DFT results

Within LAK on r2SCAN+rVV10 geometries, γ-polytype InSe (R3m) where As occupies 6.25% of the Se sites, dopant density 1.1 × 10²¹ cm⁻³ (layered bulk, q = 0 dopants in a periodic supercell, site adjacent to 3 In on the −z side of its layer, cell fixed at the host r2SCAN+rVV10 lattice, dopant site 3m, spin-orbit coupling not included) (remark: not checked against measurements; another form is close in energy, and other methods may prefer it) is found to have a Fermi-surface spectral weight of the unfolded band of 58 %, a site-projected band weight on As (Fermi surface) of 21 % and a replaced-atom character of the undoped band at the Fermi surface of 4.4 %.

S-doped 3C-SiC (F-43m) with 3.12% of the C sites substituted (1.5×10²¹ cm⁻³) (periodic dopants in the neutral charge state, lattice vectors of the r2SCAN-relaxed undoped host, spin-orbit effects omitted) was studied in TASK on r2SCAN geometries (remark: not checked against measurements), where its Fermi-surface spectral weight of the unfolded band equals 67 %, its site-projected band weight on S (Fermi surface) equals 4.1 % and its replaced-atom character of the undoped band at the Fermi surface equals 0.9 %.

Within r2SCAN, heavily magnesium-doped BAs (F-43m, 2.3×10²¹ dopant atoms/cm³ on 6.25% of the boron sites) (periodic dopants in the neutral charge state, lattice vectors of the r2SCAN-relaxed undoped host, spin-orbit effects omitted) (remark: not checked against measurements) is found to have a Fermi-surface spectral weight of the unfolded band of 55 %, a site-projected band weight on Mg (Fermi surface) of 3.4 % and a replaced-atom character of the undoped band at the Fermi surface of 2.8 %.

Within r2SCAN, β-Ga2O3 (C2/m) with 5.56% I occupancy of the O sublattice (N_I = 3.2×10²¹ cm⁻³) (periodic neutral doping, site next to 3 Ga atoms (1 tetrahedral), host r2SCAN lattice, without spin-orbit coupling) (remark: not checked against measurements) is found to have a Fermi-surface spectral weight of the unfolded band of 64 %, a site-projected band weight on I (Fermi surface) of 2.3 % and a replaced-atom character of the undoped band at the Fermi surface of 3.3 %.